Formula  Symmetry  System  Method  Result
RuMn  Pm-3m  -  LDA  density of states within about 0.2 eV of the Fermi level 0.729 states/eV per atom; mean Fermi velocity 4.540 10⁵ m/s; spin polarisation near the Fermi level 65.36 %; largest spin moment on one atom 2.853 μB
Ga3AlPAs3  R3m  (0001) plane strained biaxially by +2%  PBE+D4  hole mass (harmonic mean over directions) 0.128 m_e